First-principles data

formula	case	functional	remark	lower limit of log10 of the uptake rate on TiN(100) over that on SiO2 (150 °C)	lower limit of log10 of the uptake rate on TiN(100) over that on SiO2 (250 °C)	upper limit of log10 of the uptake rate on TiN(100) over that on SiO2 (150 °C)	upper limit of log10 of the uptake rate on TiN(100) over that on SiO2 (250 °C)
bare TiN(100) versus amorphous SiO2 with 4.1 OH per nm²	initial uptake of (1-ethyl-1,4-cyclohexadiene)(ethylbenzene)ruthenium after the inhibitor (dimethylamino)trimethylsilane (100 Pa; a full layer wherever it stays), precursor at 10 Pa	transition-state theory on rev-vdW-DF2//r2SCAN+rVV10 (no better than guessing on published processes)	this method missed its lab check on sticking probabilities; first steps on ideal surfaces, not a film's selectivity; one patch of a glass that a learned potential made; the limits are for a further step that takes 1 s or no time; the reference surface relaxed to a lower form; the slab has a lower form; this approach missed its lab check on selectivity; uptake on SiO2 is rough; uptake on TiN(100) may be too low	36.1	29.4	40.4	32.8